| crystal | space group | case | functional | remark | vacuum work function [eV] |
|---|---|---|---|---|---|
| copper germanate | - | point defect Cr<sub>Cu</sub> in a sheet, site fraction 1/6 | GGA-PBEsol | doubtful | 5.76 |
| MnFe2CoPt2 | P4mm | (110) surface, 5.6 Å film | LDA | - | 5.01 |
| VRh8 | - | (100) film, about 8 Å thick ({110} on the underlying cubic axes), with Ir for the outermost Rh | BEEF-vdW | - | 5.12 |
| Pd<sub>2</sub>Au<sub>2</sub>Bi | - | (100) thin film, approximately 14 Å thick, indexed in the ordered unit cell, with Pt on the outermost Au sites | LDA | doubtful: the cells may differ in a second way, such as a distortion that only some of them made, so their differences needn't come from the stated change | 4.85 |